Simulation summary

Formula; System; Method; Breaking Ta–N bond length [Å]; Order of the breaking tantalum-nitrogen bond from Mayer analysis; Breaking H–N bond length [Å]; Order of the breaking hydrogen-nitrogen bond from Mayer analysis; Interatomic distance R(Ta-N) of the incipient bond [Å]; Mayer bond order of the forming Ta-N bond
transition state of the gas-phase protolysis Ta((CH3)3CN)(N(CH3)2)3 + (CH3)3CNH2 → Ta((CH3)3CNH)((CH3)3CN)(N(CH3)2)2 + HN(CH3)2; on the S = 0 spin surface; ωB97X-D3(BJ); 2.26; 0.59; 1.28; 0.45; 2.27; 0.64